Simulation summary

Lu2Na2B2TeO10 (P2_1/c) by r2SCAN => field gradient Vzz (Na) -1.04 ×10²¹ V/m², field gradient's asymmetry (Na) 0.26, quadrupole coupling size (Na) 2.62 MHz, highest NQR line (Na) 1.33 MHz, field gradient Vzz (Lu) -9.68 ×10²¹ V/m², field gradient's asymmetry (Lu) 0.47
silver nickel telluride AgNiTe (P4/nmm) by r2SCAN => field gradient Vzz (Te) -12.9 ×10²¹ V/m², field gradient's asymmetry (Te) 0.00
VMo2Pd8 (C2/m) by r2SCAN => field gradient Vzz (V) 1.38 ×10²¹ V/m², field gradient's asymmetry (V) 0.70, quadrupole coupling size (V) 1.74 MHz, highest NQR line (V) 0.353 MHz, field gradient Vzz (Mo) 1.41 ×10²¹ V/m², field gradient's asymmetry (Mo) 0.16
intermetallic La3Ni4Ga4 (I-43m) by r2SCAN => field gradient Vzz (La) -22.8 ×10²¹ V/m², field gradient's asymmetry (La) 0.00, quadrupole coupling size (La) 114 MHz, highest NQR line (La) 24.4 MHz, field gradient Vzz (Ni) -0.60 ×10²¹ V/m², field gradient's asymmetry (Ni) 0.00
intermetallic RuIr2Zn (P4/mmm) by r2SCAN => field gradient Vzz (Ru) -4.20 ×10²¹ V/m², field gradient's asymmetry (Ru) 0.00, quadrupole coupling size (Ru) 46.8 MHz, highest NQR line (Ru) 14.0 MHz, field gradient Vzz (Zn) -2.58 ×10²¹ V/m², field gradient's asymmetry (Zn) 0.00
rubidium silver gallium fluoride Rb2AgGaF6 (Fm-3m) by r2SCAN => field gradient Vzz (Rb) 0.00 ×10²¹ V/m², field gradient Vzz (Ag) 0.00 ×10²¹ V/m², field gradient Vzz (Ga) 0.00 ×10²¹ V/m², field gradient Vzz (F) 10.1 ×10²¹ V/m², field gradient's asymmetry (F) 0.00
Au6ZnGe (I4/mmm) by r2SCAN => field gradient Vzz (Zn) -2.45 ×10²¹ V/m², field gradient's asymmetry (Zn) 0.01, quadrupole coupling size (Zn) 7.22 MHz, highest NQR line (Zn) 2.17 MHz, field gradient Vzz (Ge) -4.03 ×10²¹ V/m², field gradient's asymmetry (Ge) 0.01
intermetallic YNiSn (P-62m) by r2SCAN => field gradient Vzz (Y) -2.11 ×10²¹ V/m², field gradient's asymmetry (Y) 0.96, field gradient Vzz (Sn) 8.82 ×10²¹ V/m², field gradient's asymmetry (Sn) 0.45
calcium titanium iridium germanide CaTiIr2Ge (I-4m2) by r2SCAN => field gradient Vzz (Ca) 4.10 ×10²¹ V/m², field gradient's asymmetry (Ca) 0.00, quadrupole coupling size (Ca) 4.04 MHz, highest NQR line (Ca) 0.866 MHz, field gradient Vzz (Ti) 0.27 ×10²¹ V/m², field gradient's asymmetry (Ti) 0.00
yttrium palladium aluminum germanide Y3PdAl3Ge2 (P-62m) by r2SCAN => field gradient Vzz (Al) -1.84 ×10²¹ V/m², field gradient's asymmetry (Al) 0.01, quadrupole coupling size (Al) 6.53 MHz, highest NQR line (Al) 1.96 MHz, field gradient Vzz (Ge) -10.4 ×10²¹ V/m², field gradient's asymmetry (Ge) 0.00
SrCr6Ge6 (Amm2) by r2SCAN => field gradient Vzz (Sr) -0.47 ×10²¹ V/m², field gradient's asymmetry (Sr) 0.10, quadrupole coupling size (Sr) 3.46 MHz, highest NQR line (Sr) 0.577 MHz
Mg7Zn2Al2 (C2/m) by r2SCAN => field gradient Vzz (Zn) 0.88 ×10²¹ V/m², field gradient's asymmetry (Zn) 0.27, quadrupole coupling size (Zn) 2.59 MHz, highest NQR line (Zn) 0.767 MHz, field gradient Vzz (Al) 1.04 ×10²¹ V/m², field gradient's asymmetry (Al) 0.62